Simulation summary

r²SCAN run on diamond cubic elemental silicon, Ni_Si, in its lowest form at each charge finished: relaxation volume ΔV_rel of the +1 charge state, Fermi energy at the valence band edge = -6.6 Å^3, defect relaxation volume in charge state +1 at EF = E_CBM = -9.4 Å^3, minimum dE_f/dε over defect orientations for biaxial tensile strain in the (001) plane, q = +1, EF at the VBM = 12 meV/%, (dE_f/dε_∥)_max over orientations, (001) biaxial strain, tension positive, q = +1, EF = E_VBM = 70 meV/%, rate of change of the formation energy with uniaxial-stress tensile strain along [110], q = +1, Fermi energy at the valence band edge, lowest value over orientations = -38 meV/%, maximum strain derivative of the defect formation energy over orientations, uniaxial tension along [110], charge state +1, Fermi level at the VBM = 49 meV/%
RPBE//rev-vdW-DF2 run on the reaction Ru(dmbd)(CO)3* → Ru(dmbd)(CO)2* + CO* on Ru(0001) precovered with 0.6 dmbd per nm², 1.59 nm² cell, dmbd: 2,3-dimethylbutadiene finished: TS energy vs. gas-phase reactant = -0.80 eV, coverage-induced shift of the transition-state energy from its clean-surface value, both relative to the gas phase = 0.15 eV
PBEsol on r2SCAN geometries run on gold interstitial in amorphous TaC, relaxed from the largest voids, mean over sites (remark: not checked against measurements; a learned potential made the glass; the glass settled further at some sites) finished: insertion energy relative to bulk Au = 0.26 eV
rev-vdW-DF2//r2SCAN+rVV10 run on MgO(111) hydroxylated to 13.1 bridging OH per nm², reaction O-Mg(C5H5)* + H2O → O-Mg(OH)* + CpH (co-reactant's ligand exchange; following O-H* + MgCp2 → O-Mg(C5H5)* + CpH; the grafted Mg is bonded to one O and two OH of the surface), 0.91 nm² cell (remark: not checked against measurements) finished: adsorption energy before reaction, E(adsorbed) − E(separated) = -0.70 eV, reaction energy from separated reactants to separated products = 0.22 eV, reaction energy excluding product desorption (separated reactants to adsorbed products) = -0.03 eV, ΔE_des of the gaseous product = 0.25 eV
HSE06 run on wurtzite cadmium monosulfide (P6_3mc), Zn_i (remark: a further charge may be stable; a lower state may be missing; this method missed its lab check) finished: most positive stable charge state = 2 e, lowest value of q among the stable charge states = 0.00 e
r2SCAN+rVV10 run on vacancy-compensated Ba-doped Pca2₁ Hf0.5Zr0.5O2, Ba on 6.25% of cation sites and vacancies on 3.12% of O sites, (111) film at -2% biaxial strain, one quasi-random Hf15Zr15Ba2O62 cell finished: effective coordination number (ECN) of Ba = 6.8, average bond length of Ba = 2.591 angstrom, effective coordination number (ECN) of Hf = 6.6, average bond length of Hf = 2.112 angstrom, effective coordination number (ECN) of Zr = 6.4, average bond length of Zr = 2.125 angstrom
HSE06 on r2SCAN geometries run on gallium mononitride (P6_3mc), interstitial F at the threading edge (a-type) dislocation, Burgers vector 1/3⟨11-20⟩, line along [0001], glide plane (1-100), core structure: 5/7 ring, one defect per 10.4 Å of line (remark: the same calculation in r2SCAN missed its lab check in Si) finished: dislocation binding energy (positive = attractive), EF at 51% of the gap above the VBM, charge +1 at the core and -1 in the bulk = 4.31 eV
RPBE run on clean distorted cubic TaN(100) surface with an adsorbed Co_3 cluster, lowest form found, unreacted with the surface (remark: the same calculation in r2SCAN+rVV10 missed its lab check; a soft, vacancy-free slab, unlike the real crystal) finished: binding energy per atom relative to isolated adatoms (positive = bound) = 0.48 eV, energy required to detach a single atom from the cluster onto the bare surface as an isolated adatom = 0.79 eV, formation energy per atom relative to the bulk metal = 1.37 eV, per-atom atomisation energy of the adsorbed cluster into gas-phase atoms, leaving the clean slab = 2.99 eV
PBEsol (partly with r2SCAN force constants) + T-matrix and Boltzmann transport run on wurtzite zinc monoxide, P_O, charge -1, no free-carrier scattering, 1e20 defects/cm³ (remark: the same calculation in r2SCAN missed its lab check on dopants that give free carriers; the defect's scattering is probably a little low; the change in the bonds probably reaches beyond the atoms calculated) finished: mean phonon relaxation rate due to defect scattering at 1.5 THz = 6.1 ns⁻¹, mean phonon relaxation rate due to defect scattering at 2 THz = 43 ns⁻¹, mean phonon relaxation rate due to defect scattering at 3 THz = 50 ns⁻¹, mean phonon relaxation rate due to defect scattering at 4 THz = 50 ns⁻¹
ωB97M-V//ωB97X-D3(BJ) run on gaseous Zn(nBu), name: butylzinc finished: energy change of the cation on relaxation from the neutral geometry = -0.19 eV, E(anion//anion) − E(anion//neutral) = -0.04 eV
optB88-vdW on rev-vdW-DF2 geometries run on α-cristobalite SiO2(101) surface with 4.9 single silanol groups per nm², ordered monolayer of the aminosilane C22H49NSi (O-H* + R-SiMe2(NMe2) → O-SiMe2R* + HNMe2, R = octadecyl), 2.45 molecules per nm², 2 per cell (remark: not checked against measurements) finished: ΔE_rxn per molecule (vs uncoated surface + gas, negative if favourable) = -2.78 eV
r2SCAN+rVV10 run on lithium- and scandium-codoped wurtzite ZnO, with 25% and 25% of cation sites occupied, respectively, stress-free, one quasi-random Zn24Li12Sc12O48 cell, single domain (remark: this method missed its lab check; uncertain, as one strain is very soft) finished: piezoelectric coefficient d33 = 1100.1 pm/V, piezoelectric coefficient d31 = -445.1 pm/V, piezoelectric coefficient d15 = -4.0 pm/V
ωB97M-V//ωB97X-D3(BJ) run on gas-phase reaction RhI(CO)2⁻ → Rh(CO)2 + I⁻ (remark: not checked against measurements) finished: dissociation energy D_0 = 1.97 eV
scalar-relativistic r2SCAN run on S–I pair (neutral atoms, isolated), lowest electronic state found, positive if the I end is positive finished: dipole moment with the atoms 0.6 Å apart = 0.23 D, dipole moment with the atoms 0.7 Å apart = 0.66 D, dipole moment with the atoms 0.8 Å apart = 1.73 D, dipole moment with the atoms 0.9 Å apart = 1.86 D, dipole moment with the atoms 1 Å apart = 0.40 D, dipole moment with the atoms 1.1 Å apart = -0.04 D
LAK on r2SCAN geometries run on amorphous phase of InGaZnO4 (3 K/ps quench), O atom (bonded to 1 In and 2 Ga; 3.75 Å from the defect) at an O vacancy (charge +2; the missing O was bonded to 1 Ga and 2 Zn; nearest metals Ga at 2.0 Å, Zn at 2.1 Å, Zn at 2.7 Å, Ga at 3.1 Å and Ga at 3.1 Å) (remark: such values missed their lab check; a learned potential made the glass; the structure isn't a minimum in HSE06; includes a lasting rearrangement of the glass) finished: oxygen-17 quadrupolar coupling C_Q = 3.85 MHz
r²SCAN run on coincidence interface of Si-terminated CoSi2(111) with Ta-terminated WC-type TaN(0001), matched at 7:12 surface cells, rotated by 10.9°, TaN strained by -2.2% and -2.2% (remark: this method missed its lab check; an idealized interface) finished: interfacial adhesion energy = 3.88 J m⁻²
HSE06 on r2SCAN geometries run on a-InGaZnO (In:Ga:Zn = 4:1:1), O atom (bonded to 3 In and 1 Zn; 3.91 Å from the defect) at interstitial H (charge -1; as a hydroxyl; nearest metals Zn at 2.5 Å, In at 2.8 Å, In at 2.8 Å, Ga at 3.0 Å and Ga at 3.1 Å) (remark: such values missed their lab check; a learned potential made the glass; it may ionize in a larger cell; metals trap two of the electrons, and in HSE06 such forms are almost never as stable as charge +1) finished: oxygen-17 quadrupolar coupling C_Q = -2.17 MHz
r2SCAN+rVV10 run on vacancy-compensated Mg-doped Pca2₁ ZrO2, Mg on 3.12% of cation sites and vacancies on 1.56% of O sites, (111) film at -3% biaxial strain, one quasi-random Zr31MgO63 cell, uniform polarization reversal with oxygen crossing the cation planes, through Pbcm (remark: this method missed its lab check; real films switch at far lower fields) finished: Ec,int from the path's maximum slope, forward direction = 11.8 MV/cm, ideal coercive field from the steepest point of the switching energy profile, backward = 12.1 MV/cm
ωB97M-V/SMD//B3LYP-D4 run on wet-etch reaction in which aqueous F⁻ breaks the Si-H bond of a Si(GeH3)(OH)2-H cluster modeling SiGe, 3 further explicit waters, etchant at 1 mol/L, associative path (remark: this method missed its lab check) finished: electronic energy of the post-reactive complex measured from the reactants at infinite separation = -106.3 kJ/mol
r2SCAN+rVV10 run on free-standing fluorite (Fm-3m) CeO2(111) slab with 5 cation layers, with 1 NH3 taken up on each face per 51 Å² cell (remark: not checked against measurements) finished: vertical distance from cation layer 1 to cation layer 2, counted from the surface and averaged over the upper and lower faces = 3.119 angstrom, vertical distance from cation layer 2 to cation layer 3, counted from the surface and averaged over the upper and lower faces = 3.136 angstrom
r2SCAN on r2SCAN+rVV10 geometries run on hydroxylated m-HfO2(-111) slab with 2.3 singly coordinated and 2.3 bridge-bonded OH groups per nm² of surface, Cl atom (bonded to Al, and to Hf of the surface; one of 2 alike) of intact adsorbed AlCl3, coverage 0.76 per nm² finished: ground-state Bader charge of Cl = -0.76 e, Cl Bader charge (core-hole state, incl. hole charge) = -0.01 e, adsorbate Bader electron gain in the core-hole state (overstates charge transfer) = 0.18, max–min spread in initial-state Cl 2p3/2 chemical shifts among like atoms = 0.23 eV
DD-PBE0 on r2SCAN geometries run on extra Ca atom in organosilicate glass (SiCOH) with one methyl group to each Si, charge 0, mean over cells' lowest sites (remark: not checked against measurements; the glass is a bond-switching model) finished: solution energy with a gas-phase Ca atom as reference = -1.38 eV
r2SCAN+rVV10 run on wurtzite GaN doped with Sc (25% of all cation sites), with the dopants restricted to alternating c-planes, stress-free, Ga36Sc12N48 cell finished: volume per cation = 24.06 Å^3, unit-cell c/a ratio = 1.599, internal parameter u averaged over the cell = 0.3818
ωB97M-V//r2SCAN+rVV10 run on YF3(010), ligand transfer F* + Hhfac → hfac* + HF, which hands hfac to a top Y atom (originally bonded to 8 F), 1.66 nm² cell (remark: r2SCAN+rVV10 missed its lab check on barriers; the product has a lower form) finished: max_(i<j) (Ej − Ei) along the reaction path, including desorption = 1.36 eV